[optB88-vdW] HfZr3AlN3 in P-6m2: E_f = -1.8 eV per atom
[MACE-MPA-0 (machine-learned potential)] TaCrC2 in R-3m: E_f = -0.3 eV per atom
[DFT-PBEsol] ordered Ta0.25Nb0.75 in Fm-3m, +2% (001) biaxial strain: average volume per atom = 18 Å3/atom
[HSE06@PBE] ordered In0.25Ga0.75Se0.75S0.25 in P3m1, -1% (0001) biaxial strain: calculated Eg^dir = 1.650 eV